First-principles data

LiGd2RhO6 (space group #14)
functional: r2SCAN
ΔEf: -2.51 eV per atom

YRhCu4 (space group #65)
functional: r2SCAN
ΔEf: -0.32 eV per atom

Ni2Se3 (space group #163)
functional: r2SCAN
ΔEf: -0.32 eV per atom

FrCuFeF6 (space group #1)
functional: r2SCAN+U
ΔEf: -2.51 eV per atom